Simulation summary

Task: estimate the r2SCAN result for the Σ55 (756)[11-2] symmetric tilt grain boundary in fcc Rh.
Answer: shortest Rh-Rh contact 2.46 Å